First-principles data

According to DFT-PBEsol, a neutral vacancy on the silicon sublattice (v_{Si}) (next to 5 Si, 1 V and 4 W) in VW₄Si₁₀ (Fmmm, No. 69) (supercell of 45 atoms) has an electronic density of states near the Fermi level (within about 0.4 eV) of 0.335 states/eV per atom.
At the DFT-HSE06 level, a neutral Ga-on-Ca antisite in Ca2Rh3NiGa4 (P-4m2) (30-atom cell) shows an electronic density of states near the Fermi level (within about 0.4 eV) of 0.296 states/eV per atom.
According to DFT-PBEsol, ordered WPd₆In₀.₅Ga₀.₅ (I4/mmm, No. 139) has an electronic density of states near the Fermi level (within about 0.4 eV) of 0.637 states/eV per atom and an alloy formation enthalpy from the P4/mmm parent compounds WPd₆In and WPd₆Ga of 4.064 meV per atom.
At the DFT-PBEsol level, Ba₂Ag (P31m, No. 157) shows an electronic density of states near the Fermi level (within about 0.4 eV) of 1.146 states/eV per atom.
At the BEEF-vdW level, a neutral vacancy on the hafnium sublattice (VHf) (6-fold site) in Hf₃C₂Si (P6₃/mmc, No. 194) (supercell of 36 atoms) shows an electronic density of states near the Fermi level (within about 0.4 eV) of 0.254 states/eV per atom.
At the v2-sregTM level, a neutral Mg-on-Al antisite in Mg2TaAlB8 (P6/mmm) (48-atom cell) shows an electronic density of states near the Fermi level (within about 0.4 eV) of 0.168 states/eV per atom.
According to DFT-HSE06, full-Heusler MgPd₂Sb has an electronic density of states near the Fermi level (within about 0.4 eV) of 0.254 states/eV per atom.
At the rev-vdW-DF2 level, neutral antimony on the vanadium site (Sb_{V}) in NbVGe₂Sb₂ (P4mm, No. 99) (supercell of 24 atoms) shows an electronic density of states near the Fermi level (within about 0.4 eV) of 0.461 states/eV per atom.
At the BEEF-vdW level, neutral selenium on the antimony site (SeSb) (next to 1 S) in Sb₆S₂Se₂Te₅ (P1̄, No. 2) (supercell of 30 atoms) shows an electronic density of states near the Fermi level (within about 0.4 eV) of 0.164 states/eV per atom.
At the DFT-PBEsol level, Ta₅Nb₃Ru (Imm2, No. 44) shows an electronic density of states near the Fermi level (within about 0.4 eV) of 0.988 states/eV per atom and an alloy formation enthalpy from the I4/mmm parent compounds Ta₈Ru and Nb₈Ru of 5.044 meV per atom.
At the DFT-HSE06 level, tungsten incorporated on the niobium sublattice (WNb) in ordered CrTa₀.₅Nb₀.₅C₂ (R3̄m, No. 166) (1/4 substitution) shows an electronic density of states near the Fermi level (within about 0.4 eV) of 0.179 states/eV per atom, a spin polarisation in the vicinity of the Fermi level of -0.11 % and a maximum site-projected spin moment of 2.564 μB.
At the MVS level, neutral iridium on the tellurium site (IrTe) in La₆IrTe₂ (P31m, No. 157) (supercell of 27 atoms) shows an electronic density of states near the Fermi level (within about 0.4 eV) of 1.061 states/eV per atom.
At the r²SCAN+SOC level, a neutral vacancy on the silver sublattice (VAg) (next to 3 Ag and 5 Au) in Ba₂Au₅Ag₅ (Pmmm, No. 47) (supercell of 24 atoms) shows an electronic density of states near the Fermi level (within about 0.4 eV) of 0.363 states/eV per atom.
At the DFT (LDA) level, a neutral Zn vacancy (next to 3 Pd, 4 Pt and 1 Zn) in Pt3Pd2Zn4 (P-3m1) (36-atom cell) shows an electronic density of states near the Fermi level (within about 0.4 eV) of 0.347 states/eV per atom.
According to DFT-r2SCAN, LuPdSn (P31m, No. 157) has an electronic density of states near the Fermi level (within about 0.4 eV) of 0.377 states/eV per atom.
According to vdW-DF3-opt1, Zr₂VCo₃ (P6₃/mmc, No. 194) has an electronic density of states near the Fermi level (within about 0.4 eV) of 1.117 states/eV per atom.
According to r²SCAN+SOC, a neutral vacancy on the tungsten sublattice (VW) (next to 8 Mo) in W₃Mo₄ (I4/mmm, No. 139) (supercell of 35 atoms) has an electronic density of states near the Fermi level (within about 0.4 eV) of 0.527 states/eV per atom.
At the rev-vdW-DF2 level, Y₂ZrPd₉ (P4/mmm, No. 123) shows an electronic density of states near the Fermi level (within about 0.4 eV) of 0.448 states/eV per atom.
According to DFT-PBEsol, monazite europium orthophosphate has an electronic density of states near the Fermi level (within about 0.4 eV) of 1.164 states/eV per atom, a spin polarisation in the vicinity of the Fermi level of 98.85 % and a maximum site-projected spin moment of 6.104 μB.
According to DFT-HSE06, a neutral vacancy on the cesium sublattice (VCs) in Cs₂TaBr₆ (Fm3̄m, No. 225) (supercell of 36 atoms) has an electronic density of states near the Fermi level (within about 0.4 eV) of 0.723 states/eV per atom.
According to DFT-r2SCAN, Cd substituting for Zn (site 3 of 3) in Zn7Al (P-6m2) (1 in 21) has an electronic density of states near the Fermi level (within about 0.4 eV) of 0.205 states/eV per atom.
According to r²SCAN+D3(BJ), a neutral Sb vacancy (site 1 of 4) in Sb8Se3 (C2/m) (44-atom cell) has an electronic density of states near the Fermi level (within about 0.4 eV) of 0.216 states/eV per atom.
At the DFT (LDA) level, vanadium(III) oxyfluoride (VOF) (P4₁2₁2, No. 92) shows an electronic density of states near the Fermi level (within about 0.4 eV) of 0.678 states/eV per atom, a spin polarisation in the vicinity of the Fermi level of 99.99 % and a maximum site-projected spin moment of 2.133 μB.
At the DFT-PBEsol level, a neutral vacancy on the titanium sublattice (VTi) (site 1 of 2) in HfTi₂NbN₄ (P4mm, No. 99) (supercell of 32 atoms) shows an electronic density of states near the Fermi level (within about 0.4 eV) of 0.386 states/eV per atom.